Calculated properties

compound & space group & method & volume per atom [Å^3/atom] \\
\hline
GaInAsSb & P3m1, trigonal & DFT-LDA & 28 \\